A Rh-on-Zr substitution in ordered Hf0.5Zr0.5O2 [Cmmm, #65] was studied in HSE06 (remark: a further charge may be stable), where its lowest thermodynamically stable charge state equals -5 e. Ti on Al's site in Al2SbAs [P-4m2] (an ordered alloy) was studied in r2SCAN+rVV10 with HSE06 band edges (remark: a charge may not be stable; this method missed its lab check), where its lowest thermodynamically stable charge state equals -1 e. Within DD-RSH-CAM, interstitial B in InAlP2 [P-4m2] (remark: a charge may not be stable; a lower state may be missing; a further charge may be stable; this method missed its lab check) is found to have a lowest thermodynamically stable charge state of -2 e. Within r2SCAN with HSE06 band edges, Au at an interstitial site in α-quartz GeO2 (remark: a lower state may be missing) is found to have a lowest thermodynamically stable charge state of -1 e.